Relaxed structures from a DFT study of these cases:
- bulk polar (Pca21) ZrO2; stress-free
- bulk hcp Ru; stress-free
- a shorted capacitor of polar (Pca21) ZrO2 (001) between Ru(0001) electrodes; 8 cation planes thick, hcp Ru strained to fit the film, abrupt single-domain model

They can include metastable forms, forms that only their symmetry keeps from distorting, and reference structures, such as a clean host or a free molecule. Many lattices were held, and may come from another functional. Learned potentials proposed many of the starting structures, and made any amorphous part.

A periodic stack of film and electrode (96 O, 78 Ru and 48 Zr atoms), relaxed in r2SCAN+rVV10 with its third lattice vector free:
222
Lattice="5.2694 5.0591 0 -5.2694 10.1181 0 2.9263 1.1208 33.8972" pbc="T T T"
Zr -0.16 4.815 0.001
Zr 2.466 7.671 0.023
Zr -0.197 9.86 0.006
O 3.402 5.915 0.54
O -1.911 5.905 0.601
O 0.72 11.584 0.646
O 0.727 6.552 0.655
O -1.905 10.978 0.706
O 0.724 1.465 0.982
O -1.27 13.625 1.016
O -3.878 8.985 1.162
O -1.269 3.523 1.325
O 1.333 3.871 1.263
O -1.271 8.539 1.267
O 1.361 8.98 1.252
Zr 2.786 4.926 2.426
Zr 0.087 12.639 2.408
Zr 0.136 7.578 2.518
Zr -2.521 9.983 2.515
Zr 2.757 9.993 2.52
Zr 0.127 2.58 2.644
O -0.741 5.901 3.214
O 4.495 5.913 3.228
O 1.93 6.619 3.165
O -0.734 10.962 3.203
O 1.888 11.691 3.175
O -3.368 11.659 3.31
O 3.803 3.532 3.673
O -4.118 8.968 3.713
O -1.457 3.569 3.823
O 1.208 3.973 3.801
O -1.461 8.613 3.778
O 1.185 8.976 3.771
Zr 5.074 4.918 5.021
Zr -2.852 7.618 5.033
Zr 2.449 2.576 5.065
Zr -0.207 4.92 5.09
Zr 2.434 7.615 5.065
Zr -0.204 9.967 5.053
O 0.644 1.584 5.729
O -1.989 5.912 5.74
O 3.287 5.905 5.745
O 0.651 6.642 5.727
O 0.657 11.683 5.737
O -1.964 10.976 5.759
O 4.017 3.549 6.279
O 1.365 3.939 6.331
O -1.267 8.598 6.314
O 3.995 8.6 6.338
O -3.894 9.002 6.288
O 1.368 8.995 6.318
Zr 0.127 2.56 7.601
Zr 2.766 4.926 7.592
Zr 0.12 7.623 7.596
Zr -2.502 9.979 7.587
Zr 2.754 9.972 7.605
Zr 0.131 12.674 7.577
O 1.913 1.58 8.261
O -0.725 5.893 8.26
O 4.55 5.894 8.263
O 1.904 6.638 8.269
O -0.72 10.962 8.276
O 1.905 11.7 8.272
O 3.83 3.535 8.839
O 1.193 14.054 8.85
O 1.192 3.94 8.86
O -1.44 8.599 8.858
O 3.819 8.592 8.87
O 1.188 8.997 8.861
Zr 2.432 2.571 10.124
Zr -0.211 4.909 10.133
Zr 5.064 4.915 10.12
Zr -2.841 7.629 10.128
Zr 2.41 7.612 10.142
Zr -0.214 9.974 10.141
O 0.633 1.601 10.765
O 3.268 5.871 10.751
O 0.614 6.642 10.797
O -2.006 10.939 10.768
O 3.249 10.94 10.77
O 0.652 11.7 10.823
O 3.999 3.528 11.391
O 1.361 3.952 11.391
O -1.28 8.587 11.414
O 3.981 8.591 11.411
O 1.327 8.994 11.396
O 1.358 14.066 11.41
Zr 0.153 2.549 12.64
Zr 2.788 4.94 12.648
Zr 2.718 9.984 12.624
Zr 0.13 7.61 12.706
Zr -2.5 10.006 12.654
Zr 0.144 12.703 12.671
O 1.972 1.669 13.223
O 4.618 5.846 13.214
O 1.986 6.727 13.188
O -0.681 10.929 13.241
O -0.758 5.844 13.275
O 1.951 11.731 13.365
O 1.222 4 13.922
O 3.876 3.536 13.952
O -1.433 8.588 13.959
O 3.817 8.599 13.971
O 1.217 9.054 13.961
O 1.232 14.111 13.975
Zr -0.258 4.848 15.118
Zr 2.392 2.648 15.194
Zr 5.051 4.965 15.198
Zr 2.392 7.628 15.197
Zr -0.299 10.035 15.16
Zr 2.358 12.771 15.228
O 0.53 6.741 15.372
O 3.206 5.83 15.554
O 5.808 6.819 15.601
O -2.105 10.966 15.609
O 0.639 11.742 15.711
O 3.561 11.176 16.244
O 3.889 3.55 16.528
O 1.223 4.114 16.514
O -1.502 8.723 16.518
O 1.112 9.047 16.511
O 3.848 8.657 16.568
O 1.22 14.107 16.557
Zr -0.117 7.414 17.231
Zr 2.785 5.073 17.604
O 1.919 6.911 17.59
Zr 5.396 7.664 17.68
Zr 2.525 9.96 17.702
Zr -2.634 10.169 17.676
Zr 0.025 12.625 17.71
O 2.078 1.974 17.913
O 4.726 5.792 17.885
O -0.721 10.758 17.995
O 1.835 11.797 18.113
Ru 0.847 6.307 19.337
Ru 2.24 1.936 20.139
Ru 5.047 5.759 20.123
Ru -0.922 10.485 20.131
Ru -1.347 7.808 20.206
Ru 1.026 8.835 20.217
Ru 3.431 10.041 20.215
Ru 1.503 11.677 20.204
Ru 1.849 14.32 20.229
Ru 2.659 4.632 20.322
Ru 3.07 7.354 20.267
Ru 5.494 8.539 20.257
Ru -0.618 13.267 20.28
O 0.029 5.432 20.81
Ru -2.513 10.569 22.244
Ru 3.12 3.136 22.337
Ru 5.592 4.357 22.346
Ru 3.557 5.905 22.308
Ru 5.995 7.034 22.277
Ru -0.485 9.008 22.273
Ru 1.933 10.16 22.307
Ru -0.074 11.753 22.291
Ru 2.354 12.901 22.301
Ru -0.895 6.336 22.447
Ru 1.537 7.469 22.397
Ru 3.942 8.578 22.377
Ru 1.126 4.733 22.466
Ru -1.01 10.473 24.431
Ru -0.601 13.18 24.448
Ru 1.834 14.362 24.442
Ru 2.225 1.877 24.463
Ru 2.65 4.607 24.486
Ru 5.072 5.802 24.467
Ru 0.619 6.201 24.513
Ru 3.041 7.34 24.494
Ru -1.422 7.76 24.485
Ru 5.471 8.481 24.497
Ru 1.009 8.913 24.484
Ru 3.444 10.066 24.494
Ru 1.425 11.62 24.454
Ru 3.143 3.167 26.615
Ru 5.58 4.337 26.631
Ru 1.118 4.723 26.636
Ru 3.546 5.894 26.632
Ru 5.99 7.066 26.649
Ru 3.959 8.615 26.623
Ru -0.502 9.013 26.621
Ru 1.924 10.166 26.624
Ru -2.531 10.557 26.608
Ru -0.09 11.735 26.614
Ru 2.325 12.896 26.593
Ru 1.524 7.453 26.656
Ru 4.354 11.338 26.659
Ru 5.064 5.788 28.749
Ru -1.015 10.452 28.724
Ru 2.207 1.855 28.789
Ru 4.654 3.051 28.776
Ru 2.625 4.61 28.772
Ru 0.585 6.17 28.786
Ru 3.025 7.345 28.797
Ru 5.448 8.482 28.81
Ru 0.987 8.855 28.78
Ru 3.442 10.051 28.777
Ru 1.423 11.615 28.765
Ru 3.831 12.775 28.787
Ru 1.808 14.314 28.778
Ru 3.121 3.097 30.808
Ru 1.151 4.713 30.81
Ru 3.561 5.884 30.837
Ru 5.972 7.012 30.835
Ru 1.468 7.399 30.841
Ru -0.56 8.912 30.839
Ru 1.825 10.122 30.794
Ru -0.105 11.784 30.825
Ru 2.27 12.827 30.825
Ru 2.701 15.53 30.84
Ru 5.573 4.368 30.864
Ru 3.941 8.601 30.932
Ru 4.306 11.26 30.943
O 4.314 5.056 32.635
O -1.556 9.649 32.576
O 4.063 9.913 32.614
O -1.126 12.345 32.552
O 1.312 9.99 32.739
O 1.524 4.65 32.776
Zr 0.092 8.732 33.836
Zr 2.865 16.198 33.83
Zr 5.19 3.543 33.889
